* Mo2C (molybdenum hemicarbide) (space group #58), (010) face, 10.4 Å thick film: optB88-vdW (remark: doubtful: it includes the strain energy of another functional's geometry) surface energy σ 3.18 J/m2
* (110) intermetallic MnFe3Ni2 surface (space group #99), 6.0 Å thick film: HSE12s (remark: doubtful: it includes the strain energy of another functional's geometry) surface energy σ 1.57 J/m2
* lanthanum bismuth sulfide La3BiS2 (space group #164), (11-20) face, 4.3 Å thick film: r2SCAN+SOC (remark: doubtful: it includes the strain energy of another functional's geometry) surface energy σ 0.89 J/m2
* (110) intermetallic CoPt2Ni surface (space group #25), 4.3 Å thick film: r2SCAN surface energy σ 1.82 J/m2
* (110) Heusler YCu2In surface, 9.2 Å thick film: LDA (remark: doubtful: it includes the strain energy of another functional's geometry) surface energy σ 1.75 J/m2
* YPt2Cu (space group I4/mmm), (100) surface, 10.2 Å film: r2SCAN+SOC surface energy σ 1.64 J/m2
* indium aluminum antimonide InAl2Sb3 (space group #9), (010) face, 6.7 Å thick film: MACE-MPA-0 (machine-learned potential) surface energy σ 0.43 J/m2
* Ta2Mo5 (space group I4/mmm), (001) surface, 11.1 Å film: PET-MAD-S 1.6 (machine-learned potential) surface energy σ 3.65 J/m2